Simulation summary

We ran r²SCAN-L on neutral O in an interstitial position in PtPd4Ni4 (I4/mmm) (27 atoms per supercell, pure elements as reference) (remark: doubtful: it includes the strain energy of another functional's geometry) and found that its defect formation enthalpy ΔH_f is 0.42 eV.

We ran SCAN+rVV10 on the (1 0 0) face of In2AlPAs2 (I-4m2) (8.3 Å slab) and found that its E_vac − E_VBM is 5.34 eV.

We ran OFR2 on neutral interstitial Ag in Au4Ag (I4/mmm) (25 atoms/cell) and found that its DOS near E_F (about ±0.4 eV) is 0.261 states/eV per atom.

When the (11-20) face of BaMgAsH (P3m1) (6.8 Å slab) is calculated with PBEsol, the E_surf is 0.83 J m-2.

When a neutral Si vacancy (site 1 of 3) in La2Pd3AlSi4 (P-4m2) (40-atom cell) is calculated with HSE06, the DOS near E_F (about ±0.4 eV) is 0.302 states/eV per atom.

We ran r²SCAN+D3(BJ)-ATM on the (11-20) surface of SrAl2As2 (P63/mmc) (8.0 Å film) and found that its E_surf is 0.94 J m-2.

When the (0 1 0) face of Ga3NPSb (Cm) (7.5 Å slab) is calculated with r²SCAN+SOC, the E_vac − E_VBM is 5.29 eV.

When a neutral Ga-on-Ag antisite in LaAu4AgGa2 (R-3m) (32-atom cell, from the pure elements) is calculated with r2SCAN (remark: doubtful), the defect formation enthalpy ΔH_f is -0.20 eV.

We ran HSE06 on MgTi2Nb (P4/mmm) and found that its calculated electronic band gap is 0.00 eV.

We ran r2SCAN on a neutral As-on-Sb antisite (site 2 of 3) in Ga7AsSb6 (Imm2) (28 atoms/cell) and found that its mean radial displacement of the defect's first coordination shell (positive outward) is -0.137 Å and its largest atomic shift in the host crystal is 0.153 Å.

We ran PBEsol on the (1 0 0) face of ordered GaP0.8Sb0.2 (I-4) (17.6 Å slab) and found that its CBM depth below vacuum is 3.72 eV.

We ran r2SCAN on Mg4Sn3 (Immm) and found that its unit-cell edge length a is 3.296 Å, its b-axis length is 4.331 Å and its c lattice constant is 22.80 Å.

We ran HSE06 on Y4AlSe2 (Cmcm) and found that its calculated electronic band gap is 0.00 eV.

When the (0 1 0) face of InSb3Se6 (P21/m) (4.1 Å slab) is calculated with PBEsol, the E_vac − E_VBM is 5.09 eV.

We ran PBEsol on the (10-10) face of Pd3Au3Ag (P63/m) (12.9 Å slab) and found that its DOS near E_F (about ±0.2 eV) is 0.723 states/eV per atom.

When Cu2ZnO3 (Pmmn) is calculated with PBEsol, the calculated electronic band gap is 0.00 eV.

We ran HSE06 on the (11-20) surface of HgZn2S2Se (P3m1) (6.0 Å film) and found that its calculated electronic band gap is 2.55 eV.

When a neutral vacancy on the N sublattice (site 4 of 7) in In2Ga6N7As (P3m1) (48 atoms/cell) is calculated with N12 (remark: doubtful), the cell spin magnetic moment is 0.240 μ_B and the highest spin magnetic moment among all atomic sites is 0.018 μ_B.

We ran PBEsol on Au2Cu2SnBi (I4mm) and found that its DOS near E_F (about ±0.4 eV) is 0.342 states/eV per atom.

We ran GW (G0W0 from HSE06) on a neutral O vacancy in BaHOCl (Pnma) (32-atom cell) and found that its calculated width of the largest electronic gap close to E_F is 7.150 eV and its calculated energy separation between the highest filled and lowest empty states is 7.150 eV.

We ran SevenNet-l3i5 (machine-learned potential) on a neutral Bi-on-Sb antisite (site 1 of 2) in Y6As2Sb3Bi (P-1) (36 atoms per supercell, pure elements as reference) and found that its defect formation enthalpy ΔH_f is 0.63 eV.

When a 2D sheet of MnPd2O6 (P-31m) (number of layers: 1) is calculated with LDA, the CBM depth below vacuum is 6.78 eV.

We ran N12 on ZrTi2SiO8 (Cmmm) (remark: doubtful: it includes the strain energy of another functional's geometry) and found that its formation enthalpy is -2.93 eV/atom.

When a Sn substitutional on Sc in ScIn3S6 (P21/m) (1 of 4 replaced) is calculated with optPBE-vdW (remark: doubtful: it includes the strain energy of another functional's geometry), the ΔE_sub is 4.15 eV.